First-principles data

Cs$_2$O, (11$\bar{2}$0)-oriented film, about 8 Å thick, with K for the outermost Cs; PBE+D3(BJ); computed E$_{gap}$ 0.44 eV
MgHfTiO5 (space group C2/m), (001) surface, 10.1 Å film; HSEsol; computed E$_{gap}$ 3.33 eV
Al2AsSb (space group Cm), (010) surface, 7.9 Å film; DFT (LDA); computed E$_{gap}$ 0.00 eV
Mg2Zn3O5 (space group Cm); DFT (LDA); computed E$_{gap}$ 1.46 eV; vs observed: Zn0.6Mg0.4O (alloy, wurtzite, P63mc): optical gap 4.35 eV (film, 298 K, approximate, excitonic absorption edge, barrier layers, optical transmittance)